DFT results

Q: What does LDA give for a nanosheet of Ti2S3Se (uniaxial strain εxx = -1%, x ∥ shortest lattice vector)?
A: The elastic strain energy is 1.003 meV atom⁻¹ and the uniaxial stress (tension positive) is -0.752 N/m.

Task: estimate the PBE+D3(BJ) result for Ta2MoWS8 (P3m1, #156) ((0001)-plane biaxial strain: -0.5%).
Answer: elastic strain energy 0.918 meV atom⁻¹ and mean in-plane normal stress in the tension-positive convention -1.414 GPa

Q: What does PET-MAD-S 1.6 (machine-learned potential) give for Ni2GeSi (Pmn21, #31) ((001)-plane biaxial strain: +3%)?
A: The elastic strain energy is 13.49 meV atom⁻¹ and the mean in-plane normal stress in the tension-positive convention is 5.407 GPa.

Task: estimate the PBE result for In2Sc3N5 (C2/m, #12) (-0.75% uniaxial strain parallel to [001]).
Answer: elastic strain energy 0.773 meV atom⁻¹ and uniaxial stress (+ tensile, − compressive) -2.505 GPa

Task: estimate the WC result for GaIn3P2As2 (Cm, #8) ((010)-plane biaxial strain: -0.8%).
Answer: elastic strain energy 1.194 meV atom⁻¹ and mean in-plane normal stress in the tension-positive convention -1.016 GPa

Task: estimate the GFN1-xTB (tight binding) result for Ga3In3P5As (P3m1, #156) (+3% [1-100]/[0001] shear strain).
Answer: elastic strain energy 1.403 meV atom⁻¹ and shear stress τ 0.609 GPa

Q: What does BLYP give for VNb2Ti2N5 (I4mm, #107) ((100)-plane biaxial strain: +1%) (remark: doubtful)?
A: The elastic strain energy is 2.531 meV atom⁻¹.

Q: What does PET-OMAD-S (machine-learned potential) give for Sr3Ru2O5Br2 (I4/mmm) (-3% biaxial strain in the (001) plane)?
A: The elastic strain energy is 10.42 meV atom⁻¹ and the mean in-plane normal stress in the tension-positive convention is -4.247 GPa.